Relaxed structures from a DFT study of the reaction Cu(Me-amd)* → Cu(CH3NC(CH3)NCH2)* + H* on Al-terminated θ-CuAl2(001) precovered with 2.7 CH3CH(CH2)CH3 per nm²

They can include metastable forms and reference structures, such as a clean host or a free molecule. Learned potentials proposed many of the starting structures, and made any amorphous part.

A slab (Al64C16Cu24H36), relaxed in rev-vdW-DF2 with the first 48 atoms held:
140
Lattice="12.0884 0 0 0 12.0884 0 0 0 25" pbc="T T F"
Al 3.979 0.957 6
Al 10.023 0.957 6
Al 0.957 2.065 6
Al 7.001 2.065 6
Al 5.088 3.979 6
Al 11.132 3.979 6
Al 2.065 5.088 6
Al 8.11 5.088 6
Al 3.979 7.001 6
Al 10.023 7.001 6
Al 0.957 8.11 6
Al 7.001 8.11 6
Al 5.088 10.023 6
Al 11.132 10.023 6
Al 2.065 11.132 6
Al 8.11 11.132 6
Cu 0 0 7.218
Cu 6.044 0 7.218
Cu 3.022 3.022 7.218
Cu 9.066 3.022 7.218
Cu 0 6.044 7.218
Cu 6.044 6.044 7.218
Cu 3.022 9.066 7.218
Cu 9.066 9.066 7.218
Al 2.065 0.957 8.435
Al 8.11 0.957 8.435
Al 5.088 2.065 8.435
Al 11.132 2.065 8.435
Al 0.957 3.979 8.435
Al 7.001 3.979 8.435
Al 3.979 5.088 8.435
Al 10.023 5.088 8.435
Al 2.065 7.001 8.435
Al 8.11 7.001 8.435
Al 5.088 8.11 8.435
Al 11.132 8.11 8.435
Al 0.957 10.023 8.435
Al 7.001 10.023 8.435
Al 3.979 11.132 8.435
Al 10.023 11.132 8.435
Cu 0 0 9.653
Cu 6.044 0 9.653
Cu 3.022 3.022 9.653
Cu 9.066 3.022 9.653
Cu 0 6.044 9.653
Cu 6.044 6.044 9.653
Cu 3.022 9.066 9.653
Cu 9.066 9.066 9.653
Al 2.065 5.112 10.749
Al 10.014 0.944 10.761
Al 3.984 0.957 10.813
Al 0.913 2.098 10.787
Al 8.128 5.116 10.839
Al 3.949 6.988 10.766
Al 10.002 6.968 10.834
Al 5.133 9.985 10.792
Al 8.154 11.138 10.765
Al 2.089 11.159 10.787
Al 7.021 2.08 10.853
Al 5.094 3.993 10.857
Al 11.093 4.03 10.869
Al 0.965 8.074 10.889
Al 7.048 8.06 10.85
Al 11.102 10.012 10.881
Cu 6.071 0.015 12.11
Cu 3.053 3.021 12.105
Cu 6.03 6.06 12.146
Cu 3.003 9.073 12.108
Cu 12.064 12.054 12.112
Cu 9.089 3.066 12.165
Cu 0.008 6.022 12.201
Cu 9.06 9.024 12.161
Al 8.332 0.76 12.991
Al 3.696 5.308 12.993
Al 5.037 8.188 13.049
Al 0.929 10.005 13.033
Al 2.081 0.935 13.084
Al 11.175 1.978 13.082
Al 5.133 2.089 13.121
Al 1.018 3.89 13.056
Al 6.949 3.95 13.088
Al 11.172 8.126 13.061
Al 6.978 10.069 13.063
Al 3.961 11.181 13.079
Al 7.624 7.437 13.542
Al 10.502 4.591 13.602
Al 1.876 7.282 13.629
Al 10.192 10.917 13.558
H 5.361 6.216 15.408
C 8.027 7.105 15.469
H 7.678 11.072 15.495
H 8.313 3.174 15.584
C 10.688 4.655 15.604
H 8.391 6.068 15.553
C 2.15 7.754 15.582
C 10.454 10.743 15.552
H 11.772 4.845 15.704
H 3.234 7.558 15.697
H 8.892 7.753 15.708
H 2.032 8.85 15.7
H 11.521 10.981 15.733
H 10.328 9.686 15.847
H 10.717 2.511 15.909
H 11.503 7.525 15.857
H 9.55 0.561 16.02
H 10.197 5.539 16.036
H 6.422 8.285 16.338
C 10.321 3.413 16.427
C 5.847 6.213 16.398
C 9.572 11.627 16.446
H 6.299 5.216 16.537
H 1.317 5.958 16.458
C 6.912 7.306 16.512
C 8.133 11.116 16.502
C 8.807 3.25 16.568
C 1.376 7.039 16.698
C 12.046 7.591 16.816
H 8.099 10.099 16.925
H 8.546 2.348 17.144
H 8.378 4.118 17.095
H 12.079 8.655 17.103
H 7.492 11.765 17.121
H 5.064 6.337 17.16
H 11.456 7.048 17.571
H 12.08 3.535 17.72
H 11.17 0.047 17.85
C 10.984 3.475 17.809
C 7.499 7.317 17.93
C 10.15 11.722 17.864
H 3.094 6.722 18.017
C 2.09 7.168 18.05
H 8.268 8.097 18.042
H 7.974 6.348 18.157
H 2.2 8.23 18.325
H 10.198 10.722 18.325
H 10.738 2.591 18.417
H 10.642 4.37 18.356
H 9.53 0.273 18.514
H 6.718 7.496 18.686
H 1.522 6.667 18.85
